r²SCAN0 run on inverse spinel CoGa2O4 [Imma, No. 74] finished: lattice parameter a = 5.754 Å, lattice parameter b = 5.887 Å, unit-cell parameter c = 8.296 Å